{"formula": "VOCl", "sg": "Pmmn, no. 59", "case": "freestanding sheet, layer count 1", "xc": "rev-vdW-DF2", "ΔH_f [eV atom⁻¹]": -1.94}
{"formula": "TiTaRu2", "sg": "Pmma, no. 51", "xc": "MACE-MPA-0 (machine-learned potential)", "atomic volume [Å3/atom]": 15.2}
{"formula": "Pt5InAs", "sg": "P4/mmm, no. 123", "case": "As_In⁰ center, 28 atoms per supercell", "xc": "PBE", "D(E) averaged from about 0.4 eV below to about 0.4 eV above E_F [states/eV per atom]": 0.357}
{"formula": "BiInSe3", "case": "In_Bi⁰ center in a sheet, 35 atoms per supercell", "xc": "PBEsol", "remark": "doubtful", "electron affinity (EA) [eV]": 4.67}
{"formula": "MoPt2-type VNi2", "xc": "PBE", "D(E) averaged from about 0.2 eV below to about 0.2 eV above E_F [states/eV per atom]": 0.846, "average Fermi velocity [10⁵ m/s]": 3.522}
{"formula": "SrMgO2", "sg": "Pnma, no. 62", "case": "(001) surface plane, thickness t = 5.7 Å", "xc": "r2SCAN", "VBM depth below vacuum [eV]": 5.43}
{"formula": "Nb2W2S5Se3", "sg": "P3m1, no. 156", "case": "S_Se⁰ center (site 2 of 3), 48 atoms per supercell", "xc": "GFN1-xTB (tight binding)", "D(E) averaged from about 0.4 eV below to about 0.4 eV above E_F [states/eV per atom]": 0.525}
{"formula": "Li5AlO4", "sg": "Pmmn", "xc": "PBEsol", "calculated electronic band gap [eV]": 4.95}
{"formula": "Cd2Mg3ZnO6", "sg": "Cm, no. 8", "xc": "PBE", "atomic volume [Å3/atom]": 13.7}
{"formula": "LiNbS3", "sg": "R3c, no. 161", "case": "(11-20) surface plane, thickness t = 6.3 Å", "xc": "PBE", "electron affinity (EA) [eV]": 4.98}
{"formula": "ordered Sc0.8In0.2N", "sg": "I4/m, no. 87", "case": "(001) surface plane, thickness t = 6.8 Å", "xc": "LDA", "electron affinity (EA) [eV]": 3.18}
{"formula": "ordered AlTe0.5Se0.5", "sg": "R3m, no. 160", "case": "freestanding sheet, layer count 1", "xc": "LDA", "VBM depth below vacuum [eV]": 5.42}
{"formula": "A-La2O3", "case": "(0001) surface plane, thickness t = 6.2 Å", "xc": "PBE", "VBM depth below vacuum [eV]": 5.61}
{"formula": "ordered Mg0.25Zn0.75O", "sg": "R-3m, no. 166", "case": "N_O center (next to 6 Zn), 1 of 16 replaced", "xc": "r2SCAN", "remark": "doubtful", "total magnetic moment per cell [μ_B]": 1, "largest local magnetic moment (spin contribution) [μ_B]": 0.438}
{"formula": "VO2(R)", "case": "(001) surface plane, thickness t = 4.2 Å", "xc": "revPBE", "magnetic moment per atom [μB per atom]": 0.11}
{"formula": "BN", "case": "sheet", "xc": "LDA", "VBM depth below vacuum [eV]": 6.17}